DFT results

the gas-phase dissociation TaI3 → TaI2 + I was studied in ωB97M-V//ωB97X-D3(BJ) (remark: not checked against measurements; a ground state's spin is unsure), where its BDE at 0 K equals 3.31 eV.
the gas-phase dissociation SiCl3(NiPr2) → SiCl2(NiPr2) + Cl was studied in ωB97M-V//ωB97X-D3(BJ) (remark: not checked against measurements), where its BDE at 0 K equals 4.85 eV.
MoF(NH₂) → Mo(NH₂) + F (gas phase) was studied in CCSD(T)//ωB97X-D3(BJ) (remark: not checked against measurements; a structure keeps a stray imaginary mode), where its BDE at 0 K equals 5.63 eV.
BHCl → BCl + H (gas phase) was studied in B2GP-PLYP-D3(BJ)//ωB97X-D3(BJ) (remark: not checked against measurements), where its BDE at 0 K equals 2.77 eV.